Computed values

formula & symmetry & case & method & remark & result \\
\hline
monoclinic Ga$_2$Ru$_8$TaZr$_5$ & P2/m, No. 10 & - & r2SCAN meta-GGA & - & density of states within about 0.4 eV of the Fermi level 0.279 states/eV per atom \\
tetragonal P$_2$ScTi$_2$Zr & I4mm, No. 107 & As-on-P substitution (next to 4 Sc, 4 Ti and 1 Zr), substitution level 1/10 & r2SCAN+SOC & - & density of states within about 0.4 eV of the Fermi level 0.701 states/eV per atom \\
Ca3Ag2Ge4 & C2/m & - & HISS & doubtful: the result may owe much to the strain of another method's geometry & density of states within about 0.4 eV of the Fermi level 0.281 states/eV per atom \\
Hf5FeSb2 & C2/c & Mo substituting for Fe, 1 in 4 & r2SCAN meta-GGA & - & density of states within about 0.4 eV of the Fermi level 0.823 states/eV per atom \\
BaPtIrGe2 & I-4m2 & - & MS1 & - & density of states within about 0.4 eV of the Fermi level 0.414 states/eV per atom \\
trigonal AlIn$_5$N$_3$P$_3$ & P3m1, No. 156 & neutral In-on-P antisite (site 3 of 3), 36 atoms/cell & r2SCAN meta-GGA & - & density of states within about 0.4 eV of the Fermi level 0.142 states/eV per atom \\
C14 Laves phase Co$_2$Nb & - & Hf-on-Nb substitution, substitution level 1/12 & r2SCAN meta-GGA & - & density of states within about 0.4 eV of the Fermi level 1.180 states/eV per atom; spin polarisation near the Fermi level -19.40 %; net spin moment of the cell 42.04 μB; largest spin moment on one atom 1.778 μB \\
rhombohedral AgBa$_6$N & R$\bar{3}$, No. 148 & neutral missing Ag atom, 32 atoms/cell & HSE06 hybrid DFT & - & density of states within about 0.4 eV of the Fermi level 0.945 states/eV per atom \\
tetragonal B$_2$CrTa$_2$ & P4/mbm, No. 127 & Mn-on-Cr substitution, substitution level 1/6 & r2SCAN meta-GGA & - & density of states within about 0.4 eV of the Fermi level 0.270 states/eV per atom \\
tetragonal Ge$_2$Ti$_3$Zr & I4mm, No. 107 & neutral missing Zr atom, 30 atoms/cell & HSE06 hybrid DFT & - & density of states within about 0.4 eV of the Fermi level 0.814 states/eV per atom \\
Sc2Pt4AlSi3 & P-4m2 & neutral Sc interstitial, 40-atom cell & optB88-vdW & - & density of states within about 0.4 eV of the Fermi level 0.527 states/eV per atom \\
spinel Mg$_2$O$_4$V & - & Al-on-Mg substitution, substitution level 1/8 & HSEsol & doubtful: the average over energy may be far from the value at the Fermi level itself, and can even change the other way & density of states within about 0.4 eV of the Fermi level 0.075 states/eV per atom; spin polarisation near the Fermi level 100 % \\
hexagonal BPt$_2$ & P6$_3$/mmc, No. 194 & Ta-on-Pt substitution, substitution level 1/16 & DFT (PBEsol) & - & density of states within about 0.4 eV of the Fermi level 0.519 states/eV per atom \\
monoclinic As$_4$Ni$_3$PdZr$_3$ & Pm, No. 6 & neutral missing As atom (next to 2 Ni, 2 Pd and 3 Zr), 33 atoms/cell & r2SCAN meta-GGA & - & density of states within about 0.4 eV of the Fermi level 0.444 states/eV per atom \\
rhombohedral As$_5$GaIn$_6$N$_2$ & R3m, No. 160 & neutral missing As atom (site 2 of 5), 42 atoms/cell & HISS & - & density of states within about 0.4 eV of the Fermi level 0.072 states/eV per atom \\
Mn5Si3-type Si$_3$Zr$_5$ & - & Cd-on-Zr substitution (15-fold site), substitution level 1/20 & SOGGA11 & - & density of states within about 0.4 eV of the Fermi level 0.545 states/eV per atom \\
triclinic Ge$_4$Sn$_3$ & P$\bar{1}$, No. 2 & Tl-on-Sn substitution (site 3 of 3), substitution level 1/12 & HSE06 hybrid DFT & - & density of states within about 0.4 eV of the Fermi level 0.112 states/eV per atom \\
rhombohedral C$_5$Ti$_8$ & R$\bar{3}$m, No. 166 & Zr-on-Ti substitution (4-fold site), 12.5% Zr-doped & TPSS & - & density of states within about 0.4 eV of the Fermi level 0.520 states/eV per atom \\
monoclinic As$_2$Nb$_5$Si & C2/c, No. 15 & neutral As-on-Si antisite, 32 atoms/cell & r2SCAN+SOC & - & density of states within about 0.4 eV of the Fermi level 0.521 states/eV per atom \\
Ti6GaSn2 & P31m & neutral H interstitial, 27-atom cell & HSE12s & - & density of states within about 0.4 eV of the Fermi level 0.564 states/eV per atom \\
1T-SiTe$_2$ & - & Au-on-Si substitution, 11.1% Au-doped & r2SCAN+rVV10 & - & density of states within about 0.4 eV of the Fermi level 0.342 states/eV per atom \\
tetragonal CCrFe$_2$Sn & P4/mmm, No. 123 & Mn-on-Cr substitution, 16.7% Mn-doped & r2SCAN meta-GGA & - & density of states within about 0.4 eV of the Fermi level 0.683 states/eV per atom; spin polarisation near the Fermi level -25.41 %; net spin moment of the cell 29.02 μB; largest spin moment on one atom 2.300 μB \\
La4PtPd3 & Pmm2 & - & LAK & - & density of states within about 0.4 eV of the Fermi level 0.739 states/eV per atom \\
trigonal In$_7$Sn$_2$ & P$\bar{3}$1m, No. 162 & Si-on-Sn substitution, substitution level 1/6 & DFT (PBEsol) & - & density of states within about 0.4 eV of the Fermi level 0.467 states/eV per atom \\
tetragonal Pt$_2$Rh & I4$_1$/amd, No. 141 & - & r2SCAN+rVV10 & - & density of states within about 0.4 eV of the Fermi level 1.559 states/eV per atom \\
tetragonal MnNNi$_2$Pt & P4/mmm, No. 123 & Cu-on-Mn substitution, substitution level 1/8 & BEEF-vdW & - & density of states within about 0.4 eV of the Fermi level 0.996 states/eV per atom; spin polarisation near the Fermi level -1.06 %; net spin moment of the cell 3.437 μB; largest spin moment on one atom 3.215 μB \\
Ca2YAu3 & Cmmm & neutral Au-on-Y antisite, 24-atom cell & DFT-LDA & - & density of states within about 0.4 eV of the Fermi level 0.598 states/eV per atom \\
CaMgCu & Pbcm & In substituting for Mg, 1 in 8 & SCAN+rVV10 & - & density of states within about 0.4 eV of the Fermi level 0.483 states/eV per atom \\
orthorhombic Mo$_{14}$NbTi & Cmmm, No. 65 & neutral missing Mo atom (site 6 of 6), 32 atoms/cell & r2SCAN+SOC & - & density of states within about 0.4 eV of the Fermi level 0.603 states/eV per atom \\
hexagonal GeHf$_2$Sb & P6$_3$/mmc, No. 194 & neutral missing Ge atom, 32 atoms/cell & HISS & - & density of states within about 0.4 eV of the Fermi level 0.383 states/eV per atom \\
rhombohedral LaMn$_4$Se$_8$ & R$\bar{3}$m, No. 166 & - & DFT (PBEsol) & - & density of states within about 0.4 eV of the Fermi level 0.650 states/eV per atom; spin polarisation near the Fermi level -42.84 %; largest spin moment on one atom 2.457 μB \\
monoclinic Al$_2$Ca$_2$Ga & C2/m, No. 12 & Li-on-Ga substitution, substitution level 1/6 & AM05 & - & density of states within about 0.4 eV of the Fermi level 0.533 states/eV per atom \\